Calculated properties

WC gives neutral Zn on the Ag site (ZnAg) (14-fold site) in monoclinic Zn₄Ag₈Sc [C2/m, #12] (26-atom supercell, referenced to the pure elements) (remark: doubtful: it includes the strain energy of another functional's geometry) an E_f of 0.08 eV.